DFT results

At the HSE06 level, interstitial O near the interface of amorphous ZrO2 on amorphous Al2O3 (0.2 Å into the amorphous Al2O3 from interface 2, bonded to 1 Al + 1 O + 2 Zr at charge 0, bonded to 1 Al + 2 Zr at charge -2) (remark: one site in one model; a metastable level; not converged with the cell's size; this method missed its lab check; includes rebonding) shows a vertical level above valence band of amorphous ZrO2 (charge -1 to -2) of 3.79 eV, a relaxation energy after the vertical transition (charge -1 to -2) of 2.03 eV, a vertical level above valence band of amorphous ZrO2 (charge -2 to -1) of 0.11 eV, a relaxation energy after the vertical transition (charge -2 to -1) of 1.65 eV and a mass-weighted displacement ΔQ between the charge states (-1/-2) of 9.5 amu^½ Å.
According to HSE06, interstitial O near the a-ZrO2/a-SiO2 interface (0.8 Å into the amorphous ZrO2 from interface 1, bonded to 2 O at charge +2, bonded to 3 Zr at charge -2) (remark: one site in one model; a metastable level; the defect moves or rebonds away from this site; not converged with the cell's size; its depth differs with its charge; this method missed its lab check; includes rebonding) has a vertical level above valence band of amorphous ZrO2 (charge -1 to -2) of 3.04 eV, a relaxation energy after the vertical transition (charge -1 to -2) of 1.87 eV, a vertical level above valence band of amorphous ZrO2 (charge -2 to -1) of -0.05 eV, a relaxation energy after the vertical transition (charge -2 to -1) of 1.22 eV and a mass-weighted displacement ΔQ between the charge states (-1/-2) of 6.3 amu^½ Å.